PBEsol run on SrZrO2Te [P4mm] finished: elastic tensor component C33 = 95.92 GPa, elastic tensor component C44 = 18.00 GPa, Hill-averaged Poisson ratio = 0.333, longitudinal wave velocity of the polycrystalline aggregate = 4.973 km s⁻¹, aggregate shear-wave velocity VS = 2.488 km s⁻¹, Debye temperature from elastic wave velocities = 301.1 K